DFT results

According to r2SCAN+rVV10, amorphous zirconium silicon hafnium oxide (Si/(Zr+Si+Hf) = 0.35, Hf/(Zr+Si+Hf) = 0.14) (remark: a learned potential made the glass; this method failed its lab check; its conductivities tend to be low) has a 600 K thermal conductivity by the Allen-Feldman (AF) method of 0.931 W/(m K). At the r2SCAN+rVV10 level, amorphous ZnInMgO<sub>x</sub> (Zn:In:Mg = 51:33:16) (remark: a learned potential made the glass; this method failed its lab check; its conductivities tend to be low) shows a thermal conductivity (Allen-Feldman, 300 K) of 0.764 W/(m K) and a coefficient of thermal diffusivity at 300 K of 0.294 mm²/s.